compound & space group & system & method & remark & result \\
\hline
Lu3Ge4 & No. 63 & r²SCAN geometry, a < b < c setting & r²SCAN + Boltzmann transport with a constant mean free path & this method missed its lab check & initial slope dρ_H/dB of the ordinary Hall resistivity for B ∥ a at 295 K (negative if electron-like) 1.66 ×10⁻¹⁰ m³/C; initial slope dρ_H/dB of the ordinary Hall resistivity for B ∥ b at 295 K (negative if electron-like) 10.3 ×10⁻¹⁰ m³/C; low-field ordinary RH (295 K, H ∥ c) 5.95 ×10⁻¹⁰ m³/C; orientationally averaged weak-field ordinary Hall coefficient at 295 K 5.95 ×10⁻¹⁰ m³/C \\
β-SiC & - & oxygen–vacancy complex (O(C)–Va(C)), 3C polytype, charge +1, spin 1/2, about Cs symmetry, nucleus: Si with 3 C at 1.87 to 1.91 Å and 1 Si at 2.63 Å, with the most spin, mean of 2 alike & PBEsol on HSE06 geometries & the isotropic part lacks core polarization & ²⁹Si Fermi contact term -166 MHz; axial spin-dipolar term b of the ²⁹Si A-tensor (A∥ = a_iso + 2b) -22.6 MHz \\
hydroxylated α-Al2O3(0001) slab carrying 15.3 bridging OH groups per square nanometer of surface & - & Br atom (bonded to Hf; accepting 2 H bonds from O; one of 4 alike) of intact adsorbed HfBr4, adsorption density 0.73 nm⁻² & PBEsol ΔSCF on r²SCAN+rVV10 geometries & not checked against measurements & Br 3d5/2 CLS vs. Hf-bonded Br in gas-phase HfBr4 -3.69 eV \\
Si(110) (rest of the surface covered with H) & - & reaction CH3* + H* → CH4(g) (recombinative desorption) at two top atoms that surface each other across a trough (Si-CH3 and Ge-H), A_cell = 1.25 nm² & r²SCAN+rVV10 & this method missed its lab check on barriers & activation barrier (from the start of the path) 2.56 eV; backward activation energy from the adsorbed product complex 0.92 eV \\
alpha-YC2 & - & structure optimized with r2SCAN & LAK + Boltzmann transport with a constant mean free path & the same calculation in r2SCAN missed its lab check & initial slope dρ_H/dB of the ordinary Hall resistivity for B ∥ a at 295 K (negative if electron-like) -2.64 ×10⁻¹⁰ m³/C; low-field ordinary RH (295 K, H ∥ c) -2.05 ×10⁻¹⁰ m³/C; orientationally averaged weak-field ordinary Hall coefficient at 295 K -2.44 ×10⁻¹⁰ m³/C \\
BH3 adsorption complex on clean Ru(0001) & - & non-dissociative adsorption, θ = 0.99 nm⁻² & r²SCAN+rVV10 & - & surface distortion energy 0.20 eV; deformation energy of the adsorbate 1.27 eV; ΔE_int of the deformed adsorbate and slab -4.76 eV; nonlocal correlation contribution to the adsorption energy (dispersion) -0.22 eV; adsorption ΔZPE 0.03 eV; highest normal-mode wavenumber of the adsorbate in the harmonic approximation 1845 1/cm \\
aqueous conversion of [Zr(HPO4)(OH)2(H2O)3] (pentagonal bipyramidal, singlet, ligand bound by 2 phosphoryl O, protonated at phosphoryl O) to [Zr(H2PO4)(OH)3(H2O)2] (octahedral, singlet, ligand bound by 1 phosphoryl O, protonated at phosphoryl O ×2) & - & balanced by liquid water; ligand, in any protonation state: phosphate & r²SCAN-D4/SMD//B3LYP-D4 with no outer waters & not checked against measurements & standard free energy change ΔG° at 25 °C -2.3 kJ/mol \\
amorphous WO3 with 4.1 OH/nm² (model of the native oxide on W) & - & reaction OH* + EtOH → OEt* + H2O (EtOH = ethanol), in-plane cell area 1.46 nm² & r²SCAN+rVV10 & not checked against measurements; one patch of a glass that a learned potential made; the gaseous product is hardly bound there & ΔE, separated reactants → adsorbed products -0.07 eV \\